Calculated properties

When cadmium diffusing by the vacancy mechanism in RuSi in Pm-3m, no. 221 (at a Ru lattice site with a paired Ru vacancy, rich limits bounded by the pure elements or by spontaneously forming vacancies, no competing compounds included) is calculated with RPBE on r²SCAN geometries (remark: the same calculation in r2SCAN missed its lab check; may not be converged with the cell's size; diffusion in real samples may be far faster), the diffusion activation energy at the equilibrium vacancy concentration under Ru-rich conditions is 4.12 eV and the diffusion activation energy at the equilibrium vacancy concentration under Si-rich conditions is 3.65 eV.
We ran RPBE on r²SCAN geometries on rhodium diffusing by the vacancy mechanism in ZrC in Fm-3m, no. 225 (at a Zr lattice site with a paired Zr vacancy, rich limits bounded by the pure elements or by spontaneously forming vacancies, no competing compounds included) (remark: the same calculation in r2SCAN missed its lab check; a lower path may be missing; diffusion in real samples may be far faster) and found that its diffusion activation energy at the equilibrium vacancy concentration under Zr-rich conditions is 9.70 eV and its diffusion activation energy at the equilibrium vacancy concentration under C-rich conditions is 8.83 eV.
When beryllium diffusing by the vacancy mechanism in Al3Ni2 in P-3m1, no. 164 (at an Al lattice site with a paired Al vacancy, rich limits bounded by the pure elements or by spontaneously forming vacancies, no competing compounds included) is calculated with optB86b-vdW on r²SCAN geometries (remark: the same calculation in r2SCAN missed its lab check; an upper bound; diffusion in real samples may be far faster), the diffusion activation energy at the equilibrium vacancy concentration under Ni-rich conditions is 2.85 eV and the diffusion activation energy at the equilibrium vacancy concentration under Al-rich conditions is 3.88 eV.
When lithium diffusing by the vacancy mechanism in MoN in Pnma, no. 62 (replacing molybdenum, paired with a molybdenum vacancy, axes b < c < a, rich limits from the pure elements or spontaneous vacancy formation, competing compounds not considered) is calculated with RPBE on r²SCAN geometries (remark: the same calculation in r2SCAN missed its lab check; the perfect host can distort, which makes this less sure; a structure wasn't relaxed in its final electronic state; diffusion in real samples may be far faster), the diffusion activation energy at the equilibrium vacancy concentration under Mo-rich conditions is 2.98 eV and the diffusion activation energy at the equilibrium vacancy concentration under N-rich conditions is 2.54 eV.
When indium diffusing by the vacancy mechanism in TaN in P-6m2, no. 187 (at a N lattice site with a paired N vacancy, rich limits bounded by the pure elements or by spontaneously forming vacancies, no competing compounds included) is calculated with optB86b-vdW on r²SCAN geometries (remark: the same calculation in r2SCAN missed its lab check; may not be converged with the cell's size; a structure wasn't relaxed in its final electronic state; diffusion in real samples may be far faster), the diffusion activation energy at the equilibrium vacancy concentration under Ta-rich conditions is 5.37 eV and the diffusion activation energy at the equilibrium vacancy concentration under N-rich conditions is 8.04 eV.
When beryllium diffusing by the vacancy mechanism in TaSi2 in P6_222, no. 180 (at a Si lattice site with a paired Si vacancy, rich limits bounded by the pure elements or by spontaneously forming vacancies, no competing compounds included) is calculated with r2SCAN meta-GGA (remark: this method missed its lab check; diffusion in real samples may be far faster), the diffusion activation energy at the equilibrium vacancy concentration under Ta-rich conditions is 2.33 eV and the diffusion activation energy at the equilibrium vacancy concentration under Si-rich conditions is 3.02 eV.
We ran PBEsol on r²SCAN geometries on Ir migration by the vacancy mechanism in HfN in Fm-3m (on N's site, paired with a vacancy of N, rich limits set by the pure elements or spontaneous vacancies, ignoring other compounds) (remark: the same calculation in r2SCAN missed its lab check; diffusion in real samples may be far faster) and found that its diffusion activation energy at the equilibrium vacancy concentration under Hf-rich conditions is 3.38 eV and its diffusion activation energy at the equilibrium vacancy concentration under N-rich conditions is 5.28 eV.
We ran PBEsol on r²SCAN geometries on nickel diffusing by the vacancy mechanism in AlRh in Pm-3m, no. 221 (at a Rh lattice site with a paired Rh vacancy, rich limits bounded by the pure elements or by spontaneously forming vacancies, no competing compounds included) (remark: the same calculation in r2SCAN missed its lab check; an upper bound; diffusion in real samples may be far faster) and found that its diffusion activation energy at the equilibrium vacancy concentration under Rh-rich conditions is 5.33 eV and its diffusion activation energy at the equilibrium vacancy concentration under Al-rich conditions is 3.39 eV.
We ran PBEsol on r²SCAN geometries on Ca migration by the vacancy mechanism in ScAl in Pm-3m (starting from Ca on Al's site and a vacancy of Al, whose lowest pair has Ca moved to Sc's site, rich limits set by the pure elements or spontaneous vacancies, ignoring other compounds) (remark: the same calculation in r2SCAN missed its lab check; the whole cell distorts, so it may depend on the cell's size; an upper bound; diffusion in real samples may be far faster) and found that its diffusion activation energy at the equilibrium vacancy concentration under Sc-rich conditions is 3.18 eV and its diffusion activation energy at the equilibrium vacancy concentration under Al-rich conditions is 4.12 eV.
We ran RPBE on r²SCAN geometries on Ti migration by the vacancy mechanism in IrO2 in P42/mnm (on Ir's site, paired with a vacancy of Ir, rich limits set by the pure elements or spontaneous vacancies, ignoring other compounds) (remark: the same calculation in r2SCAN missed its lab check; a lower path may be missing; diffusion in real samples may be far faster) and found that its diffusion activation energy at the equilibrium vacancy concentration under Ir-rich conditions is 6.24 eV and its diffusion activation energy at the equilibrium vacancy concentration under O-rich conditions is 4.42 eV.
When germanium diffusing by the vacancy mechanism in Ti2CN in I4_1/amd, no. 141 (ordered-alloy cell, substitutional defect at Ti as a complex with a Ti monovacancy) is calculated with RPBE on r²SCAN geometries (remark: the same calculation in r2SCAN missed its lab check; diffusion in real samples may be far faster), the E_a for diffusion, equilibrium c_v, vs. bulk Ti is 8.57 eV.
When osmium diffusing by the vacancy mechanism in TiB2 in P6/mmm, no. 191 (at a Ti lattice site with a paired Ti vacancy, rich limits bounded by the pure elements or by spontaneously forming vacancies, no competing compounds included) is calculated with RPBE on r²SCAN geometries (remark: the same calculation in r2SCAN missed its lab check; may not be converged with the cell's size; diffusion in real samples may be far faster), the diffusion activation energy at the equilibrium vacancy concentration under Ti-rich conditions is 9.68 eV and the diffusion activation energy at the equilibrium vacancy concentration under B-rich conditions is 6.57 eV.
We ran RPBE on r²SCAN geometries on zinc diffusing by the vacancy mechanism in V2N in P-31m, no. 162 (substitutional on the V site, paired with a V vacancy, chemical potentials limited by the elemental phases or spontaneous vacancy formation, competing compounds neglected) (remark: the same calculation in r2SCAN missed its lab check; a structure wasn't relaxed in its final electronic state; diffusion in real samples may be far faster) and found that its diffusion activation energy at the equilibrium vacancy concentration under V-rich conditions is 4.85 eV and its diffusion activation energy at the equilibrium vacancy concentration under N-rich conditions is 3.57 eV.
When Y migration by the vacancy mechanism in Os in P63/mmc (on Os's site, paired with a vacancy of Os) is calculated with PBEsol on r²SCAN geometries (remark: the same calculation in r2SCAN missed its lab check on differences between solutes), the E_a for diffusion, equilibrium c_v is 5.66 eV and the activation energy of diffusion at a fixed vacancy concentration is 2.18 eV.
When Cd migration by the vacancy mechanism in WC in P-6m2 (on W's site, paired with a vacancy of W, rich limits set by the pure elements or spontaneous vacancies, ignoring other compounds) is calculated with optB86b-vdW on r²SCAN geometries (remark: the same calculation in r2SCAN missed its lab check; diffusion in real samples may be far faster), the diffusion activation energy at the equilibrium vacancy concentration under W-rich conditions is 9.71 eV and the diffusion activation energy at the equilibrium vacancy concentration under C-rich conditions is 9.22 eV.
We ran r2SCAN meta-GGA on Be migration by the vacancy mechanism in MoP in P-6m2 (on P's site, paired with a vacancy of P, rich limits set by the pure elements or spontaneous vacancies, ignoring other compounds) (remark: this method missed its lab check; diffusion in real samples may be far faster) and found that its diffusion activation energy at the equilibrium vacancy concentration under Mo-rich conditions is 3.92 eV and its diffusion activation energy at the equilibrium vacancy concentration under P-rich conditions is 5.34 eV.
When manganese diffusing by the vacancy mechanism in TiRu in Pm-3m, no. 221 (at a Ru lattice site with a paired Ru vacancy, rich limits bounded by the pure elements or by spontaneously forming vacancies, no competing compounds included) is calculated with RPBE on r²SCAN geometries (remark: the same calculation in r2SCAN missed its lab check; an upper bound; diffusion in real samples may be far faster), the diffusion activation energy at the equilibrium vacancy concentration under Ru-rich conditions is 6.44 eV and the diffusion activation energy at the equilibrium vacancy concentration under Ti-rich conditions is 4.95 eV.
We ran r2SCAN meta-GGA on niobium diffusing by the vacancy mechanism in HfC in Fm-3m, no. 225 (at a Hf lattice site with a paired Hf vacancy, rich limits bounded by the pure elements or by spontaneously forming vacancies, no competing compounds included) (remark: this method missed its lab check; diffusion in real samples may be far faster) and found that its diffusion activation energy at the equilibrium vacancy concentration under Hf-rich conditions is 14.25 eV and its diffusion activation energy at the equilibrium vacancy concentration under C-rich conditions is 12.81 eV.
When zirconium diffusing by the vacancy mechanism in AlOs in Pm-3m, no. 221 (at an Al lattice site with a paired Al vacancy, rich limits bounded by the pure elements or by spontaneously forming vacancies, no competing compounds included) is calculated with PBEsol on r²SCAN geometries (remark: the same calculation in r2SCAN missed its lab check; an upper bound; diffusion in real samples may be far faster), the diffusion activation energy at the equilibrium vacancy concentration under Os-rich conditions is 6.10 eV and the diffusion activation energy at the equilibrium vacancy concentration under Al-rich conditions is 6.81 eV.
When tantalum diffusing by the vacancy mechanism in Nb2N in P-31m, no. 162 (at a Nb lattice site with a paired Nb vacancy, rich limits bounded by the pure elements or by spontaneously forming vacancies, no competing compounds included) is calculated with PBEsol on r²SCAN geometries (remark: the same calculation in r2SCAN missed its lab check; diffusion in real samples may be far faster), the diffusion activation energy at the equilibrium vacancy concentration under Nb-rich conditions is 6.65 eV and the diffusion activation energy at the equilibrium vacancy concentration under N-rich conditions is 5.04 eV.
We ran PBEsol on r²SCAN geometries on antimony diffusing by the vacancy mechanism in NbN in P-6m2, no. 187 (at a N lattice site with a paired N vacancy, rich limits bounded by the pure elements or by spontaneously forming vacancies, no competing compounds included) (remark: the same calculation in r2SCAN missed its lab check; a structure wasn't relaxed in its final electronic state; diffusion in real samples may be far faster) and found that its diffusion activation energy at the equilibrium vacancy concentration under Nb-rich conditions is 5.48 eV and its diffusion activation energy at the equilibrium vacancy concentration under N-rich conditions is 8.14 eV.
When vanadium diffusing by the vacancy mechanism in AlTa2C in P6_3/mmc, no. 194 (occupying the Al lattice site, associated with a missing Al atom) is calculated with r2SCAN meta-GGA (remark: this method missed its lab check; diffusion in real samples may be far faster), the E_a for diffusion, equilibrium c_v, vs. bulk Al is 4.17 eV.
We ran RPBE on r²SCAN geometries on Zr migration by the vacancy mechanism in Ru2Al3 in I4/mmm (on Al's site, paired with a vacancy of Al, rich limits set by the pure elements or spontaneous vacancies, ignoring other compounds) (remark: the same calculation in r2SCAN missed its lab check; a lower, disordered structure isn't counted; an upper bound; diffusion in real samples may be far faster) and found that its diffusion activation energy at the equilibrium vacancy concentration under Ru-rich conditions is 3.02 eV and its diffusion activation energy at the equilibrium vacancy concentration under Al-rich conditions is 4.14 eV.